Relaxed structures from a DFT study of the aqueous cleavage of the Ge-H bond of GeH2(GeH3)-H (a cluster model of germanium) by water (helped by H3PO4); 3 further explicit waters

They can include metastable forms and fragments. Learned potentials proposed many of the starting structures.

The reactants' complex (2 Ge, 17 H, 8 O and 1 P atoms, singlet), relaxed in B3LYP-D4 in a continuum of water:
28
pbc="F F F"
Ge -1.117 2.736 1.938
Ge -2.237 0.577 2.04
H -2.243 -0.105 0.659
O -1.048 1.304 -1.668
O -0.065 -2.316 0.533
P 1.275 -1.901 1.255
O 1.275 -0.341 1.43
O 2.467 -2.274 0.287
O 1.403 -2.592 2.554
O -0.528 -1.367 -1.88
O 1.546 1.106 -0.676
O 2.179 -1.228 -2.107
H -1.334 3.513 3.254
H -1.699 3.581 0.785
H 0.398 2.588 1.71
H -3.704 0.775 2.48
H -1.555 -0.364 3.052
H -0.252 -1.932 -0.38
H -1.735 1.534 -1.02
H 0.642 1.281 -1.022
H 1.365 0.238 0.586
H 2.414 -1.903 -0.65
H -1.19 -1.856 -2.393
H -0.822 -0.423 -1.867
H -1.233 1.852 -2.448
H 1.928 0.46 -1.306
H 1.216 -1.378 -2.266
H 2.654 -1.565 -2.882

The products' complex (2 Ge, 17 H, 8 O and 1 P atoms, singlet), relaxed in B3LYP-D4 in a continuum of water:
28
pbc="F F F"
Ge -1.08 0.833 3.667
Ge -2.261 -0.687 2.173
H -1.933 1.481 -0.8
O -1.024 -1.225 0.884
O 0.684 0.65 0.331
P 2.203 0.239 0.415
O 2.93 1.354 -0.422
O 2.335 -1.139 -0.345
O 2.771 0.136 1.777
O -1.522 -1.338 -1.814
O 2.054 1.428 -2.872
O 1.028 -1.111 -2.619
H -1.957 1.137 4.896
H -0.76 2.145 2.931
H 0.23 0.167 4.125
H -2.754 -1.995 2.818
H -3.354 -0.041 1.307
H 0.025 -0.086 0.56
H -0.51 -1.997 1.175
H 1.348 2.081 -3.002
H 2.599 1.448 -1.381
H 1.86 -1.183 -1.237
H -2.02 -0.533 -2.023
H -1.418 -1.319 -0.832
H -2.368 2.008 -1.135
H 1.607 0.547 -2.908
H 0.061 -1.208 -2.387
H 1.224 -1.792 -3.282
